DFT results

* V₂OF₇ [Cm, No. 8]: r2SCAN+U+rVV10 and HSE06 (remark: signs depend on the cell's orientation) e31 0.30 C/m2, e32 -0.02 C/m2, e33 0.31 C/m2, e35 -0.47 C/m2
* VZn₂IO₇ [Pc, No. 7]: r²SCAN (remark: signs depend on the cell's orientation) e31 -0.45 C/m2, e32 -0.90 C/m2, e33 -0.87 C/m2, e35 -0.06 C/m2
* MoSr₂BaN₄ [Pmn2₁, No. 31]: r²SCAN (remark: signs depend on the cell's orientation) e15 0.26 C/m2, e24 0.29 C/m2, e31 0.59 C/m2, e32 0.47 C/m2, e33 -0.89 C/m2